Computed values

Crystal  Case  Theory  Remark  Result
bare Mo(110)  one impact of a neutral 50 eV Ar atom, incident at 55° from the normal, on a line that passes 1.26 Å from Mo at the top and 1.00 Å from Mo at the top, slab at 0 K  r2SCAN molecular dynamics  not checked against measurements; one trajectory, not a mean  number of the slab's bonds left broken 0.00
initially bare Si(100), with buckled dimers (p(2×2)), after adding 10.2 Cl per nm²  one impact of a neutral 50 eV Ar atom, incident along the normal, aimed at a point 0.1 Å from the middle of the widest gap between the top atoms, on a line that passes 0.29 Å from Cl 1.1 Å below the top and 0.60 Å from Si 3.0 Å below the top, slab at 0 K  r2SCAN molecular dynamics  not checked against measurements; the slab is thin for this impact; not converged with the k-mesh; one trajectory, not a mean  number of the slab's bonds left broken (between the atoms that remain, after relaxing) 8; number of new bonds in the slab (between the atoms that remain, after relaxing) 11
(001) surface of monoclinic HfO2, bare and reconstructed  one impact of a neutral 25 eV Ar atom, incident normal to the surface, aimed at a point 0.1 Å from the highest Hf atom, on a line 1.72 Å from O at the top and 0.10 Å from Hf 0.9 Å under the top, slab at 0 K  r2SCAN molecular dynamics  not checked against measurements; one trajectory, not a mean  number of the slab's bonds left broken 0.00